DFT results

With LDA, we obtain for tetragonal (P42/nmc) Hf0.5Zr0.5O2 with La on 6.25% of the cation sites, Sc on 6.25% of the cation sites and compensating vacancies on 3.12% of the O sites (stress-free, one quasi-random Hf14Zr14La2Sc2O62 cell) (remark: the same calculation in r2SCAN+rVV10 missed its lab check; the polar phase is strongly distorted) an energy relative to the polar Pca21 phase of -12.2 meV per formula unit.
Calculations on interstitial Al in 3C-SiC (space group F-43m) (in the lowest form on its migration path) with r2SCAN (remark: not checked against measurements) yield a relaxation volume (charge +3, Fermi level at the valence band top) of 11.5 Å³ and a relaxation volume (charge +3, Fermi level at the conduction band bottom) of 10.2 Å³.
Calculations on the reaction Mo(NtBu)2(NMe2)* + H2 → MoH(NtBu)2* + HNMe2 on amorphous Al2O3 with 7.2 OH per nm², carrying the product of O-H* + Mo(NtBu)2(NMe2)2 → O-Mo(NtBu)2(NMe2)* + HNMe2 (2.22 nm² cell) with r2SCAN+rVV10 (remark: one patch of a glass that a learned potential made; the precursor's own reaction is doubtful; the slab has a lower form) yield a length of the new Mo-H bond in the product of 1.73 Å.
With transition-state theory on rev-vdW-DF2//r2SCAN+rVV10, we obtain for Si2H6 adsorbed on Si0.5Ge0.5(100)-(2×1), with one Cl on each dimer atom (1.22 nm² cell, gas at 10 Pa) (remark: not checked against measurements; a lower, reacted state exists; one random arrangement of the alloy) a log10 of the equilibrium fractional coverage by the intact molecule, ignoring reactions (250 °C) of -9.2.
Calculations on an O atom (bonded to 2 Ga and 1 Zn; 3.38 Å from the defect) at interstitial H (charge -1; as a hydroxyl; nearest metals Zn at 2.4 Å, Zn at 2.4 Å, Ga at 2.5 Å, In at 2.9 Å and Ga at 2.9 Å) in amorphous InGaZnO<sub>4</sub> with a low mass density of 5.53 g cm⁻³ with HSE06 on r2SCAN geometries (remark: such values missed their lab check; a learned potential made the glass; metals trap two of the electrons, and in HSE06 such forms are almost never as stable as charge +1; includes a lasting rearrangement of the glass) yield a quadrupole coupling C_Q of ¹⁷O of 5.72 MHz.
Calculations on a Hf atom (in C9H24HfN3; bonded to 3 N, and to 2 O of the surface) of the adsorbed product of the step O-H* + Hf(NEtMe)4 → O-Hf(NEtMe)3* + HNEtMe on hydroxylated monoclinic HfO<sub>2</sub>(-111) surface (2.3 terminal OH/nm², 2.3 bridging OH/nm²) (coverage = 0.76/nm2) with r2SCAN ΔSCF on r2SCAN+rVV10 geometries (remark: its lab check passed, but had no case like this; its calibration, in a metal, may not carry over; the product may have lower forms; less sure for a transition metal in a compound) yield a core-level Hf 4f7/2 binding energy (from the vacuum level of the adsorbate-free surface, calibrated to one measured line) of 20.63 eV.
With RPBE//rev-vdW-DF2, we obtain for Al(CH<sub>3</sub>CH(CH<sub>2</sub>)CH<sub>3</sub>)F<sub>2</sub>* → Al(CH<sub>3</sub>CH(CH<sub>2</sub>)CH<sub>3</sub>)F* + F* on the Al/Ni-terminated NiAl(110) surface (remark: no saddle was found on the path; the top lies below the separated reactants or products) an energy of the proposed path's top above the adsorbed reactant of 0.58 eV and an energy of the proposed path's top relative to the gas-phase reactant of -0.30 eV.
With r2SCAN, we obtain for a V<sub>Si</sub> center in Si (most stable geometry for each charge state) a lowest principal value of the elastic dipole (positive if it expands the crystal) (charge +1, Fermi level at the valence band top) of -7.9 eV, a middle principal value of the elastic dipole (positive if it expands the crystal) (charge +1, Fermi level at the valence band top) of -7.9 eV and a highest principal value of the elastic dipole (positive if it expands the crystal) (charge +1, Fermi level at the valence band top) of 1.4 eV.
With HSE06, we obtain for tetragonal SrPd<sub>2</sub>P<sub>2</sub> (space group I4/mmm) (structure optimized with r2SCAN) a mean Fermi velocity of 8.03 ×10⁵ m/s.
Calculations on an In atom (neighbours O at 2.03, 2.13, 2.15, 2.17 and 2.24 Å; nearest metal Ga at 3.17 Å; 4.13 Å from the defect) at an O vacancy (charge +1; the missing O was bonded to 1 In, 2 Ga and 1 Zn; nearest metals Ga at 1.9 Å, Zn at 2.0 Å, In at 2.3 Å, Ga at 2.5 Å and Ga at 3.1 Å) in amorphous In-Ga-Zn oxide (In:Ga:Zn = 1:2:1) with HSE06 on r2SCAN geometries (remark: not checked against measurements; a learned potential made the glass; this method's Ga and In couplings were 30 to 70% too small in two measured radicals; the isotropic part lacks core polarization; this form is never the stable one in HSE06) yield an isotropic ¹¹⁵In hyperfine coupling of 126 MHz, a principal ¹¹⁵In hyperfine value (smallest in size) of 124 MHz, a principal ¹¹⁵In hyperfine value (middle in size) of 125 MHz and a principal ¹¹⁵In hyperfine value (largest in size) of 130 MHz.
With r2SCAN, we obtain for the complex of an interstitial O atom and a substitutional P_Al defect in cubic Al (space group Fm-3m) (supercell, N<sub>sites</sub> = 108) (remark: not checked against measurements; only an order of magnitude, with no vibrational entropy) a log10 of the equilibrium pairing constant (the pairs' concentration over the product of the lone atoms', all per host atom, in dilute solution at 100 °C) of 2.8 and a log10 of the equilibrium pairing constant (the pairs' concentration over the product of the lone atoms', all per host atom, in dilute solution at 400 °C) of 2.1.
With harmonic transition-state theory on RPBE//rev-vdW-DF2, we obtain for TaF<sub>4</sub>(ads) → TaF<sub>3</sub>(ads) + F(ads) on Si-terminated TaSi<sub>2</sub>(10-12) (remark: the barrier may be far too high, as the path may not begin at the reactant's lowest pose) a log10 of the forward rate constant in s⁻¹ (200 °C) of 2.5, a log10 of the forward rate constant in s⁻¹ (300 °C) of 4.2, a log10 of the forward rate constant in s⁻¹ (400 °C) of 5.5 and a log10 of the backward rate constant in s⁻¹ (300 °C, per site at unit coverages) of 7.7.
Calculations on hexagonal Rh<sub>5</sub>B<sub>4</sub> (space group P6<sub>3</sub>/mmc) with RPBE//rev-vdW-DF2 (remark: not checked against measurements; has imaginary modes) yield a harmonic free energy of formation at 200 °C of -0.411 eV/atom, a harmonic free energy of formation at 300 °C of -0.416 eV/atom and a harmonic free energy of formation at 400 °C of -0.421 eV/atom.
With RPBE//r2SCAN+rVV10, we obtain for an inhibitor layer of butanethiol (bound by BuSH → C4H9S* + ½ H2) on clean (110) surface of molybdenum (surface cell area 1.54 nm²) (remark: r2SCAN+rVV10 missed its lab check on layers' densities and losses) a saturation coverage (until sites run out or further molecules gain over 2.0 eV less than the first) of 5.9 molecules per nm².
Calculations on an O atom (bonded to 4 In; to 3 In without the defect; 2.77 Å from the defect) at interstitial H (charge -1; as a hydroxyl; nearest metals In at 2.4 Å, In at 2.5 Å, In at 2.5 Å, In at 2.6 Å and In at 3.1 Å) in In-Ga-Zn oxide (amorphous, 10:1:1 metal atomic ratio) with LAK on r2SCAN geometries (remark: such values missed their lab check; a learned potential made the glass; it may ionize in a larger cell; metals trap two of the electrons, and in HSE06 such forms are almost never as stable as charge +1; includes a lasting rearrangement of the glass) yield a quadrupole coupling C_Q of ¹⁷O of 2.18 MHz.
Calculations on an isolated Ni⁰–La⁰ atom pair (lowest state found, referenced to the free atoms) with scalar-relativistic PBE0 (remark: not checked against measurements) yield an interaction energy (0.3 Å apart) of 9452.4 eV, an interaction energy (0.35 Å apart) of 6343.8 eV, an interaction energy (0.4 Å apart) of 4434.2 eV, an interaction energy (0.45 Å apart) of 3110.1 eV, an interaction energy (0.5 Å apart) of 2215.5 eV and an interaction energy (0.6 Å apart) of 1210.4 eV.
Calculations on one impact of a neutral 8 eV He atom on pristine tungsten (100) surface (0° off-normal, 0 K slab, initial line of flight 1.21 and 1.58 Å from two W atoms of the top layer, depth z positive into the slab from the outermost host atom) with r2SCAN molecular dynamics (remark: one trajectory, not a mean) yield a depth of the projectile (at 0.7 fs) of -3.27 Å, a depth of the projectile (at 4 fs) of -2.62 Å, a depth of the projectile (at 7.4 fs) of -1.97 Å, a depth of the projectile (at 10.9 fs) of -1.33 Å, a depth of the projectile (at 16.1 fs) of -0.61 Å and a depth of the projectile (at 20.4 fs) of -0.45 Å.
Calculations on MoF6 adsorbed on a full inhibitor layer of (dimethylamino)trimethylsilane (bound by SiMe3(NMe2) + H* → SiC3H9* + C2H7N; 2.8 per nm²) on amorphous SiO<sub>2</sub> with 4.1 OH/nm² (surface cell area 1.45 nm²) with rev-vdW-DF2//r2SCAN+rVV10 (remark: not checked against measurements; one patch of a glass that a learned potential made; the slab has a lower form) yield a molecular adsorption energy (negative if bound) of -0.27 eV.
Calculations on anatase TiO<sub>2</sub> co-doped with 1 Sc and 1 Sb on Ti sites per 8 formula units (most stable configuration found, cell and ions fully relaxed, Cm symmetry) with r2SCAN+rVV10 (remark: not checked against measurements) yield a mean bond length of Ti of 1.948 Å, an effective coordination number of Ti of 5.9, a mean bond length of Sc of 2.065 Å, an effective coordination number of Sc of 5.9, a mean bond length of Sb of 1.972 Å and an effective coordination number of Sb of 6.
Calculations on AlH<sub>2</sub>(N(CH<sub>3</sub>)<sub>2</sub>) adsorbed on Al-terminated Al<sub>3</sub>Ti(110) with rev-vdW-DF2 (remark: some starts fell apart, so it may be short-lived) yield a zero-point energy change on adsorption of 0.03 eV, a net Bader charge on the adsorbate of -0.97 e, a work function change on adsorption (one adsorbate per 1.4 nm²) of -0.18 eV and a highest harmonic wavenumber of the adsorbate of 2995 cm-1.
Calculations on the abstraction MoO<sub>2</sub>I<sub>2</sub>(g) + CH<sub>3</sub>(g) → MoO<sub>2</sub>I(g) + CH<sub>3</sub>I(g) with ωB97X-D3(BJ) yield a reaction entropy at 298 K and 1 bar of 24.9 J/(mol K) and a zero-point contribution to the reaction enthalpy of 14.6 kJ/mol.
With r2SCAN+rVV10, we obtain for the nonpolar orthorhombic Pbcn polymorph of HfO<sub>2</sub> at an Cd cation fraction of 6.25% and a compensating O-vacancy site fraction of 3.12% (0 GPa, Hf<sub>30</sub>Cd<sub>2</sub>O<sub>62</sub> quasirandom supercell, single configuration) (remark: not checked against measurements) a shortest edge of the pseudocubic cell of 4.919 Å, a middle edge of the pseudocubic cell of 5.220 Å and a longest edge of the pseudocubic cell of 5.715 Å.
With LDA on r2SCAN+rVV10 geometries, we obtain for an isolated slab with 5 metal-atom layers built from bulk P21/c ZrO<sub>2</sub> in the (-111) orientation (double-sided H<sub>2</sub>O adsorption, 6 per side per 44 Å² cell) (remark: not checked against measurements; some molecules are loosely bound and turn easily; sensitive to the arrangement of H) a magnitude of the difference between its faces' vacuum levels of 0.01 eV.
Calculations on the gas-phase dissociative electron attachment e⁻ + CuCl(PMe3) → Cu(PMe3)⁻ (as loosely held pieces) + Cl with r2SCAN-D4//ωB97X-D3(BJ) (remark: not checked against measurements) yield a thermochemical threshold energy at 0 K of 4.82 eV.